Simulation summary

formula  symmetry  case  functional  remark  result
anatase O2Ti  -  Au_Ti  DD-RSH-CAM  -  nearest-neighbour distance dNN of Au (neighbour: O), charge +1 1.96 angstrom; displacement of Au from the lattice site in charge state +1 0.00 angstrom; nearest-neighbour distance dNN of Au (neighbour: O), charge 0 1.96 angstrom; displacement of Au from the lattice site in charge state 0 0.09 angstrom; nearest-neighbour distance dNN of Au (neighbour: O), charge -1 1.93 angstrom; displacement of Au from the lattice site in charge state -1 0.75 angstrom
monoclinic HfO2  P21/c, No. 14  V_O, O site with Hf coordination number 3 and average bond distance 2.08 Å, supercell moment 1 μB for charge +1, 0 μB for charge 0, metastable atomic arrangement for charge 0  HISS  the host also self-traps holes; such values missed their lab check  emission linewidth at 0 K for hole capture by the 0 charge state 0.50 eV